Simulation summary

[rev-vdW-DF2] the reaction AlH(CH3)2* → AlH(CH3)* + CH3* on Al/Ni-terminated NiAl(110) precovered with 1.2 iPr-dad per nm², 1.64 nm² cell, iPr-dad: 1,4-diisopropyl-1,4-diazabutadiene: Al-C distance in the transition state (breaking bond) = 2.96 Å, magnitude of the transition state's imaginary frequency (rigid slab) = 64 cm-1, net Bader charge on the adsorbate in the transition state = -0.09 e, zero-point correction to the forward barrier = -0.01 eV